First-principles data

At the HSE06@PBE level, the orthorhombic ordered Ga0.8Al0.2As(100) surface (space group Imm2, no. 44) (d_slab = 8.1 Å) shows an ionization energy of 5.4 eV. According to r2SCAN meta-GGA, monoclinic ordered Ta0.5Nb0.5WMo2 (space group P2/m, no. 10) has a volume of 16 Å³ per atom. At the DFT (PBEsol) level, CuGaSTe (space group Cc) shows a formation energy of -0.4 eV per atom. According to PBEsol+DMFT, tetragonal MgNi2Al (space group P4/mmm, no. 123) has a largest lasting moment of a d shell in the paramagnet of 0.062 μB, a largest instantaneous moment of a d shell of 0.906 μB and a mass enhancement of the quasiparticles of 1.212. According to HSE06 hybrid DFT, a neutral Sn-on-Se antisite (next to 6 Pb) in Pb2Cd2SnSe5 (space group C2/m) (30-atom cell) (remark: doubtful) has a net spin moment of the cell of 2 μB. According to HSE06 hybrid DFT, a substitutional selenium impurity at the oxygen site (2-fold site) in monoclinic IrCu2O5 (space group C2/c, no. 15) (1-in-30 replacement) (remark: doubtful: it includes the strain energy of another functional's geometry) has a substitution energy of 2.3 eV. At the HSE06 hybrid DFT level, the monoclinic ordered Mg0.5Cd0.25Zn0.25Se(010) surface (space group Cm, no. 8) (d_slab = 4.2 Å) shows an ionization energy of 6.8 eV. According to r2SCAN+rVV10, a substitutional iron impurity at the germanium site (6-fold site) in titanite-type CaGe2O5 (space group C2/c, no. 15) (1-in-8 replacement) has a net spin moment of the cell of 4 μB and a largest spin moment on one atom of 3.171 μB. At the SCAN level, monoclinic K3NbO2SeS (space group Cm, no. 8) (remark: doubtful: it includes the strain energy of another functional's geometry) shows a formation energy of -1.9 eV per atom. At the DFT-LDA level, a neutral N interstitial in ZrTiN (space group C2/m) (36-atom cell, from the pure elements) (remark: doubtful: it includes the strain energy of another functional's geometry) shows a formation energy of -4.6 eV. At the DFT (PBEsol) level, a substitutional aluminum impurity at the zinc site in tetragonal CoPtZn2 (space group P4/mmm, no. 123) (1-in-16 replacement) shows a density of states within about 0.4 eV of the Fermi level of 0.750 states/eV per atom, a spin polarisation near the Fermi level of -54.76 %, a net spin moment of the cell of 5.657 μB and a largest spin moment on one atom of 0.872 μB. According to r2SCAN meta-GGA, tetragonal ordered Mg0.25Cd0.25Hg0.5S (space group P-4m2, no. 115) has an energy of mixing from MgCd3S4 and MgHg3S4 in the P-4m2 structure of 1.830 meV/atom. According to r2SCAN+rVV10, the monoclinic Ag2Cu3F8(110) surface (space group C2/m, no. 12) (d_slab = 5.1 Å) has an ionization energy of 6.5 eV. According to r2SCAN meta-GGA, a substitutional titanium impurity at the aluminum site in chalcopyrite AgAlSe2 (1-in-10 replacement) has a lattice constant a of 5.989 Å, a lattice constant c of 11.05 Å, a mean distance from the doped site to its 4 nearest neighbours of 2.478 Å and a change in volume per atom of 0.619 %. At the r2SCAN+D3(BJ) level, a nanosheet of monoclinic PtTa2S6 (space group C2/m, no. 12) (1L nanosheet) shows a cleavage energy of 0.4 J/m². According to HSE06 hybrid DFT, a neutral copper vacancy defect (16-fold site) in cubic LaCu5 (space group F-43m, no. 216) (lanthanum-rich, 24 atoms/cell) (remark: doubtful: it includes the strain energy of another functional's geometry) has a formation energy of 0.8 eV.